{"compound": "BaCa2N2", "space_group": "P-3m1", "method": "DFT (r2SCAN)", "theoretical electronic band gap [eV]": 1.39}
{"compound": "LaYS2", "space_group": "R-3m", "method": "DFT (PBE)", "theoretical electronic band gap [eV]": 0.00}
{"compound": "CaGe2Cl4", "space_group": "P-3m1", "method": "HSEsol", "theoretical electronic band gap [eV]": 1.11}
{"compound": "FeGe2SbO8", "space_group": "Pm", "method": "r2SCAN+U", "theoretical electronic band gap [eV]": 1.92}